DFT results

rev-vdW-DF2//r²SCAN+rVV10 gives the reaction [C4H9S]* + ZnEt2 → Et* + [C4H9S]ZnEt (ZnEt2 = diethylzinc) at a full inhibitor layer of butanethiol (bound by BuSH → C4H9S* + ½ H2; 5.6 per nm²) on bare TiN(100) (1.78 nm² cell) (remark: not checked against measurements; other bonds change too; the reference layer relaxed to a lower form) a reaction energy (from the separated reactants to the separated products) of 2.21 eV.
rev-vdW-DF2//r²SCAN+rVV10 predicts that the reaction RuCp2 → Ru(C5H5)* + C5H5* (opening one of the surface's Si-O bonds; RuCp2 = bis(cyclopentadienyl)ruthenium) on amorphous SiO<sub>2</sub> slab bearing 4.1 surface Si-CH<sub>3</sub> groups per nm² (in-plane cell area 1.45 nm²) (remark: not checked against measurements; may include the release of crowding strain; one patch of a glass that a learned potential made; the slab may have a lower form) has a reaction energy (from the separated reactants to the adsorbed products) of 3.76 eV.
HSE06-D3(BJ)//r²SCAN+rVV10 predicts that the reaction O-H* + MoCp2H2 → O-MoH2(C5H5)* + CpH (MoCp2H2 = bis(cyclopentadienyl)dihydridomolybdenum) on amorphous HfO<sub>2</sub> with 6.7 OH/nm² (in-plane cell area 1.19 nm²) (remark: not checked against measurements; one patch of a glass that a learned potential made) has a reaction energy (from the separated reactants to the adsorbed products) of 0.11 eV, a reaction energy (from the separated reactants to the separated products) of 1.35 eV, a reaction energy (from the separated reactants to the separated products, with the surface annealed) of 0.61 eV and a desorption energy of the gaseous product of 1.25 eV.
r²SCAN+rVV10 gives the reaction C7H18NSi* + H2O → SiMe3(NEt2) + OH* at a full inhibitor layer of (diethylamino)trimethylsilane (bound by SiMe3(NEt2) → SiC7H18N* + ½ H2; 1.9 per nm²) on bare ruthenium(0001) (in-plane cell area 1.57 nm²) (remark: this method missed its lab check on layers' densities and losses; other bonds change too) a reaction energy (from the separated reactants to the separated products) of 0.61 eV and a desorption energy of the gaseous product of 1.12 eV.
rev-vdW-DF2//r²SCAN+rVV10 predicts that the reaction Mo(C6H6)2 → Mo(C6H6)* + C6H6* on bare Cu(111) (0.88 nm² cell) (remark: not checked against measurements; a structure isn't fully relaxed) has a reaction energy (from the separated reactants to the adsorbed products) of -0.75 eV.
r²SCAN+rVV10 gives the reaction C2H5S2* + H* → ethanedithiol at a full inhibitor layer of 1,2-ethanedithiol (bound by ethanedithiol + NH2* → C2H5S2* + NH3; 3.4 per nm²) on a-Si<sub>3</sub>N<sub>4</sub> with 4.3 NH<sub>2</sub>/nm² and 4.3 NH/nm² (in-plane cell area 1.16 nm²) (remark: this method missed its lab check on layers' densities and losses; its edge-sharing tetrahedra may be unusually reactive; one patch of a glass that a learned potential made; the adsorbed product is no minimum; the reference surface relaxed to a lower form; the slab has a lower form) a reaction energy (to the adsorbed products) of 2.93 eV and a desorption energy of the gaseous product of 0.59 eV.